DFT results

[r2SCAN+U] MnAgF₅ (P-1): mean Bader basin volume V_Bader of Ag = 17.1 Å^3, mean Bader basin volume V_Bader of Mn = 6.8 Å^3, mean Bader basin volume V_Bader of F = 14.5 Å^3